* wurtzite GaN (space group P6₃mc, hexagonal), Vac_Ga-Fᵢ complex, M_tot = 0 μ_B at q = -2, M_tot = 1 μ_B at q = -3: r2SCAN meta-GGA (remark: a lower electronic state was found; one charge is never the lowest (negative U); one vibration describes it poorly; from an extrapolated curve; such values missed their lab check) Huang–Rhys factor S for relaxation in charge state -3 from the geometry of charge state -2 110
* HfZrO4 (space group Pc), vacancy of O next to interstitial H, on the O site with 2 Hf + 2 Zr neighbours at a mean 2.19 Å, net spin 1 μB at charge 0 and 0 μB at charge -1, in a metastable form at charge 0: HISS (remark: one charge is never the lowest (negative U); one vibration describes it poorly; such values missed their lab check) Huang–Rhys factor S for relaxation in charge state 0 from the geometry of charge state -1 28, accepting-mode phonon energy ħΩ for charge state 0, along the 0/-1 configuration coordinate 36 meV, Huang–Rhys factor S for relaxation in charge state -1 from the geometry of charge state 0 24, accepting-mode phonon energy ħΩ for charge state -1, along the 0/-1 configuration coordinate 36 meV
* MgO (magnesium oxide) (space group Fm3̄m, cubic), point defect Oᵢ, M_tot = 1 μ_B at q = -1, M_tot = 0 μ_B at q = -2: HISS (remark: one charge is never the lowest (negative U); one vibration describes it poorly; such values missed their lab check) Huang–Rhys factor S for relaxation in charge state -1 from the geometry of charge state -2 59, accepting-mode phonon energy ħΩ for charge state -1, along the -1/-2 configuration coordinate 41 meV, Huang–Rhys factor S for relaxation in charge state -2 from the geometry of charge state -1 56, accepting-mode phonon energy ħΩ for charge state -2, along the -1/-2 configuration coordinate 49 meV, emission linewidth at 0 K for hole capture by the -2 charge state 0.61 eV
* corundum (Al₂O₃), point defect F_O, M_tot = 1 μ_B at q = 0, M_tot = 0 μ_B at q = -1: HISS (remark: one charge is never the lowest (negative U); it has rearranged away from the named sites; one vibration describes it poorly; such values missed their lab check) Huang–Rhys factor S for relaxation in charge state 0 from the geometry of charge state -1 71, accepting-mode phonon energy ħΩ for charge state 0, along the 0/-1 configuration coordinate 37 meV, Huang–Rhys factor S for relaxation in charge state -1 from the geometry of charge state 0 49, accepting-mode phonon energy ħΩ for charge state -1, along the 0/-1 configuration coordinate 39 meV, emission linewidth at 0 K for hole capture by the -1 charge state 0.74 eV
* B4 ZnO, point defect P_O, M_tot = 1 μ_B at q = +4, M_tot = 0 μ_B at q = +3: HSE06 hybrid DFT (remark: it has rearranged away from the named sites; one charge is never the lowest (negative U); the same atoms are lower as another defect; an unsure charge correction; one vibration describes it poorly; such values missed their lab check) Huang–Rhys factor S for relaxation in charge state +4 from the geometry of charge state +3 82, accepting-mode phonon energy ħΩ for charge state +4, along the +4/+3 configuration coordinate 11 meV, Huang–Rhys factor S for relaxation in charge state +3 from the geometry of charge state +4 55, accepting-mode phonon energy ħΩ for charge state +3, along the +4/+3 configuration coordinate 18 meV, luminescence band width at 0 K for capture of an electron by the defect with charge +4 0.30 eV
* alpha-quartz SiO₂ (space group P3₂21, trigonal), Mg_Si-Vac_O complex, total magnetization (μB): 0 for q = 0, 1 for q = -1, metastable minimum for q = 0: r2SCAN meta-GGA (remark: it has rearranged away from the named sites; one vibration describes it poorly; such values missed their lab check) Huang–Rhys factor S for relaxation in charge state 0 from the geometry of charge state -1 74, accepting-mode phonon energy ħΩ for charge state 0, along the 0/-1 configuration coordinate 25 meV, Huang–Rhys factor S for relaxation in charge state -1 from the geometry of charge state 0 77, accepting-mode phonon energy ħΩ for charge state -1, along the 0/-1 configuration coordinate 34 meV, emission linewidth at 0 K for hole capture by the -1 charge state 0.59 eV
* bixbyite In₂O₃, point defect As_O, total magnetization (μB): 0 for q = +5, 1 for q = +4, metastable minimum for q = +5: HISS (remark: it has rearranged away from the named sites; one charge is never the lowest (negative U); an unsure charge correction; one vibration describes it poorly; from an extrapolated curve; such values missed their lab check) Huang–Rhys factor S for relaxation in charge state +4 from the geometry of charge state +5 95
* 2H-AlN, point defect C_Al, M_tot = 0 μ_B at q = +1, M_tot = 1 μ_B at q = 0: HISS (remark: one vibration describes it poorly; such values missed their lab check) Huang–Rhys factor S for relaxation in charge state +1 from the geometry of charge state 0 17, accepting-mode phonon energy ħΩ for charge state +1, along the +1/0 configuration coordinate 80 meV, accepting-mode phonon energy ħΩ for charge state 0, along the +1/0 configuration coordinate 42 meV, emission linewidth at 0 K for hole capture by the 0 charge state 0.45 eV
* β-Si₃N₄, C_N-Hᵢ complex, N site with Si coordination number 3 and average bond distance 1.74 Å, supercell moment 1 μB for charge -1, 0 μB for charge -2, metastable atomic arrangement for charge -1: DD-r2SCAN (remark: one charge is never the lowest (negative U); the pair isn't bound at some charges; one vibration describes it poorly; such values missed their lab check) Huang–Rhys factor S for relaxation in charge state -1 from the geometry of charge state -2 7.6, accepting-mode phonon energy ħΩ for charge state -1, along the -1/-2 configuration coordinate 216 meV, Huang–Rhys factor S for relaxation in charge state -2 from the geometry of charge state -1 22, accepting-mode phonon energy ħΩ for charge state -2, along the -1/-2 configuration coordinate 162 meV, emission linewidth at 0 K for hole capture by the -2 charge state 0.53 eV
* monoclinic ZrO₂, point defect N_O, O site with Zr coordination number 3 and average bond distance 2.09 Å, supercell moment 0 μB for charge +3, 1 μB for charge +2, metastable atomic arrangement for charge +2: r2SCAN meta-GGA (remark: one charge is never the lowest (negative U); the spin is unsure; a lower electronic state was found; one vibration describes it poorly; such values missed their lab check) Huang–Rhys factor S for relaxation in charge state +3 from the geometry of charge state +2 21, accepting-mode phonon energy ħΩ for charge state +3, along the +3/+2 configuration coordinate 65 meV, accepting-mode phonon energy ħΩ for charge state +2, along the +3/+2 configuration coordinate 34 meV
* InGaZnO₄ (indium gallium zinc oxide) (space group P2/m, monoclinic), Al_Ga-Oᵢ complex, cation-ordered structure, total magnetic moment 0 μB for q = +2 and 1 μB for q = +1: HISS (remark: one vibration describes it poorly; from an extrapolated curve; such values missed their lab check) Huang–Rhys factor S for relaxation in charge state +2 from the geometry of charge state +1 63, Huang–Rhys factor S for relaxation in charge state +1 from the geometry of charge state +2 150
* cubic BN, point defect Bᵢ, M_tot = 0 μ_B at q = +3, M_tot = 1 μ_B at q = +2: r2SCAN meta-GGA (remark: one charge is never the lowest (negative U); one vibration describes it poorly; such values missed their lab check) Huang–Rhys factor S for relaxation in charge state +3 from the geometry of charge state +2 21, accepting-mode phonon energy ħΩ for charge state +3, along the +3/+2 configuration coordinate 96 meV, accepting-mode phonon energy ħΩ for charge state +2, along the +3/+2 configuration coordinate 76 meV